Compound, Space group, Functional, Remark, Energy relative to the C2221 phase [meV/atom]
hexagonal SiSe2, "P63/mmc, hexagonal", HSE06+D3(BJ), doubtful: it includes the strain energy of another functional's geometry, 398.2